Simulation summary

Calculations on an O vacancy with added N near the interface of amorphous HfO2 on amorphous SiO2 (0.3 Å into the amorphous HfO2 from interface 1) with DFT-HSE06 (remark: one site in one model; shallow levels aren't counted) yield an energetically favored charge state with the Fermi level at the top of the valence band of amorphous HfO₂ of 2 e and a stable charge state with the Fermi level at the conduction band minimum of a-HfO₂ of -1 e.